Calculated properties

When N on O's site next to a vacancy of O in HfZrO4 in Pc (polar orthorhombic phase, Hf and Zr in alternate (001) planes, charge 0, spin 1/2, on the O site with 1 Hf and 2 Zr at a mean 2.11 Å and the O site with 2 Hf and 2 Zr at a mean 2.19 Å, about C1 symmetry, nucleus: Hf with 6 O at 2.06 to 2.27 Å and 1 N at 2.15 Å, 6.39 Å from the atom with the most spin) is calculated with HSE06 hybrid DFT (remark: the isotropic part lacks core polarization), the ¹⁷⁷Hf Fermi contact hyperfine interaction is 25.1 MHz and the axial part (A∥ − A_iso)/2 of the ¹⁷⁷Hf hyperfine tensor is 0.89 MHz.
When Sr on Hf's site next to interstitial H in HfO2 in Pca21 (charge 0, spin 1/2, about C1 symmetry, nucleus: Hf with 7 O at 2.01 to 2.32 Å, 2.09 Å from the atom with the most spin) is calculated with PBEsol on HSE06 geometries (remark: this charge is never the stable one; the electron may be partly the host's own; the isotropic part lacks core polarization), the ¹⁷⁷Hf Fermi contact hyperfine interaction is -17.6 MHz and the axial part (A∥ − A_iso)/2 of the ¹⁷⁷Hf hyperfine tensor is -0.74 MHz.
When an Y–Al defect pair (Y_Hf–Al_Si) in zircon-type HfSiO4 (charge -1, spin 1/2, about Cs symmetry, nucleus: Hf with 8 O at 2.02 to 2.30 Å, 4.47 Å from the atom with the most spin) is calculated with DD-PBE0 on HSE06 geometries (remark: the isotropic part lacks core polarization), the ¹⁷⁷Hf Fermi contact hyperfine interaction is -1.45 MHz and the axial part (A∥ − A_iso)/2 of the ¹⁷⁷Hf hyperfine tensor is -0.05 MHz.
When a Hf–Al defect pair (Hf_Y–Al_Y) in cubic Y2O3 (charge 0, spin 1/2, on the Y site with 6 O at a mean 2.28 Å and the Y site with 6 O at a mean 2.28 Å, about C1 symmetry, nucleus: Hf with 6 O at 2.00 to 2.20 Å, part of the defect, 5.19 Å from the atom with the most spin) is calculated with DD-PBE0 on HSE06 geometries (remark: hardly checked against measurements for such a metal; the isotropic part lacks core polarization), the ¹⁷⁷Hf Fermi contact hyperfine interaction is 13.0 MHz and the axial part (A∥ − A_iso)/2 of the ¹⁷⁷Hf hyperfine tensor is 0.19 MHz.
We ran DD-PBE0 on HSE06 geometries on Hf on La's site next to a vacancy of La in hexagonal La2O3 in P-3m1 (charge -3, spin 1/2, about C1 symmetry, nucleus: Hf with 5 O at 1.99 to 2.13 Å, part of the defect, 4.05 Å from the atom with the most spin) (remark: not fully relaxed; probably depends on the cell's size; the isotropic part lacks core polarization) and found that its ¹⁷⁷Hf Fermi contact hyperfine interaction is 22.6 MHz and its axial part (A∥ − A_iso)/2 of the ¹⁷⁷Hf hyperfine tensor is 0.18 MHz.